When a free-standing HfO₂ slab (parent phase: polar orthorhombic Pca21, orientation: (001), cation layers: 6) (polar c axis, 1×2 supercell, 1 F⁻ adsorbed on the positive surface and as many O replaced by F on the negative surface per 52 Å² cell) is calculated with r2SCAN+rVV10 (remark: not checked against measurements), the bond length averaged over cation layer 1 counting inward from the face toward which the polarization points is 2.057 Å, the bond length averaged over cation layer 2 counting inward from the face toward which the polarization points is 2.126 Å, the bond length averaged over cation layer 3 counting inward from the face toward which the polarization points is 2.118 Å, the bond length averaged over cation layer 4 counting inward from the face toward which the polarization points is 2.124 Å, the bond length averaged over cation layer 5 counting inward from the face toward which the polarization points is 2.145 Å and the bond length averaged over cation layer 6 counting inward from the face toward which the polarization points is 2.056 Å. We ran r2SCAN+rVV10 on a vacuum-separated Hf₀.₅Zr₀.₅O₂ (100) slab containing 6 cation planes and constructed from the antipolar orthorhombic structure (space group Pbca) (uncapped, strained -1.5% along both in-plane axes, Hf and Zr each occupying every other cation plane, face indexed on a 10.0 × 5.2 × 5.1 Å lattice) (remark: not checked against measurements) and found that its mean cation–anion bond length in cation layer 1 (numbered from the higher-vacuum-level side) is 2.066 Å, its mean cation–anion bond length in cation layer 2 (numbered from the higher-vacuum-level side) is 2.098 Å, its mean cation–anion bond length in cation layer 3 (numbered from the higher-vacuum-level side) is 2.131 Å, its mean cation–anion bond length in cation layer 4 (numbered from the higher-vacuum-level side) is 2.133 Å, its mean cation–anion bond length in cation layer 5 (numbered from the higher-vacuum-level side) is 2.126 Å and its mean cation–anion bond length in cation layer 6 (numbered from the higher-vacuum-level side) is 2.081 Å.